Calculated properties

Crystal, Space group, Case, Method, Remark, Result
a-InGaZnO (In:Ga:Zn = 1:4:1), -, "O atom (bonded to 1 In and 2 Ga; 3.45 Å from the defect) at interstitial H (charge +1; as a hydroxyl; nearest metals Ga at 2.4 Å, Ga at 2.4 Å, Ga at 2.7 Å, In at 3.1 Å and Ga at 3.1 Å)", LAK on r²SCAN geometries, such values missed their lab check; a learned potential made the glass, ¹⁷O quadrupole coupling constant (C_Q) 5.01 MHz
Hf substituted at the Zr position in non-crystalline ZrB2, -, mean value over the sites sampled, PBEsol on r²SCAN geometries, not checked against measurements; a learned potential made the glass; sites were chosen for an easy hop of the host's atom, "solute–vacancy binding energy for an adjacent Zr vacancy (positive = attraction) -0.02 eV; ΔE‡ for the hop into a neighboring Zr vacancy 1.54 eV; vacancy-assisted diffusion activation energy measured from the Zr self-diffusion value (difference of migration barriers, less the binding to the vacancy) 0.16 eV"
hexagonal La2O3, P-3m1, "Al on La's site next to Zr on La's site, charge 0, spin 1/2, about Cs symmetry, nucleus: La with 7 O at 2.37 to 2.78 Å, 6.43 Å from the atom with the most spin, mean of 2 alike", HSE06, hardly checked against measurements for such a metal; this charge is never the stable one; the isotropic part lacks core polarization, principal ¹³⁹La hyperfine coupling of smallest magnitude 7.61 MHz; intermediate-magnitude principal value of the ¹³⁹La hyperfine tensor 7.90 MHz; largest-magnitude principal value of the ¹³⁹La hyperfine tensor 8.15 MHz
bare rutile GeO2(110), -, "ordered monolayer of the sulfonic acid C18H38O3S (R-SO3H → RSO3* + H*, R = octadecyl, H* on a surface anion), areal density 3.74 nm⁻², 2-molecule supercell", optB88-vdW on rev-vdW-DF2 geometries, this kind of calculation missed its lab check; sensitive to the slab's thickness; such changes were mostly too negative, "work function change upon coating (vacuum level shift, no band bending) -1.23 eV"
bare α-Al2O3(1-102), -, "C atom (bonded to 3 H and C) of intact adsorbed EtOH, coverage 0.82 per nm²", PBEsol ΔSCF on r²SCAN+rVV10 geometries, not checked against measurements, C 1s CLS vs. C bonded to 3 H and C in gas-phase ethanol -0.26 eV
amorphous Al2O3 on amorphous InGa3Zn2O8, -, O atom (bonded to 3 Al at 1.75 to 1.96 Å; 2.3 Å from the defect's centre; 5.4 Å into the amorphous Al2O3 from the other interface) at an O vacancy (charge +2; 5.2 Å into the amorphous Al2O3 from the interface) in a stack, HSE06, one small model of the interface, O IAO charge (ground state) -0.88 e
bimolecular gas-phase exchange Ta(C2H5)(CH3)3Cl + Zn(C2H5)2 → Ta(C2H5)2(CH3)3 + Zn(C2H5)Cl, -, -, ωB97M-V//ωB97X-D3(BJ), not checked against measurements; the saddle lies below the separated products, "ΔH‡ (298 K, singlet path, vs. separated reactants) 16.7 kJ/mol"
reaction Ru(acac)2(CO)2(g) + 25/3 O3(g) → Ru(s) + 12 CO2(g) + 7 H2O(g), -, acac: acetylacetonate, rev-vdW-DF2, "this method missed its lab check, putting depositions too far uphill", "reaction energy from total electronic energies -62.18 eV; Gibbs reaction energy at 200 °C, all gases at 1 bar each -68.28 eV; Gibbs reaction energy at 300 °C, all gases at 1 bar each -69.59 eV; Gibbs reaction energy at 400 °C, all gases at 1 bar each -70.88 eV"
"anatase TiO2:Ce (I41/amd) with Ce_Ti on 6.25% of Ti sites, 1.8×10²¹ cm⁻³", -, "periodic neutral impurities, r2SCAN lattice of the undoped host, spin-orbit coupling neglected", HSE06 on r²SCAN geometries, not checked against measurements, number of delocalized host-band carriers per dopant atom 0.00; calculated band gap Eg of the undoped host 3.605 eV
gas-phase dissociative ionization e⁻ + Ge(OH)(iPr-amd) → Ge(OH)⁺ + iPr-amd + 2 e⁻, -, "iPr-amd: N,N'-diisopropylacetamidinato", ωB97M-V//ωB97X-D3(BJ), not checked against measurements, thermodynamic threshold (T = 0 K) 10.48 eV
isolated In(ads) at step B (triangular microfacet) of Ag(111), -, -, transition-state theory on PBEsol with r²SCAN+rVV10's prefactor, the same calculation in r2SCAN+rVV10 missed its lab check on barriers, periphery-diffusion hopping rate per path along the foot of the step at 25 °C 3.7e+07 s⁻¹; periphery-diffusion hopping rate per path along the foot of the step at 100 °C 3.2e+08 s⁻¹; periphery-diffusion hopping rate per path along the foot of the step at 250 °C 3.6e+09 s⁻¹; periphery-diffusion hopping rate per path along the foot of the step at 400 °C 1.4e+10 s⁻¹
B-O5Ta2, -, "substitutional boron on the oxygen site (BO), occupying 8f with 2 Ta neighbours at an average 1.92 Å", r2SCAN, this charge state isn't settled, dNN(B–O) at q = -1 1.40 Å; magnitude of the B displacement from its lattice site for defect charge -1 1.26 Å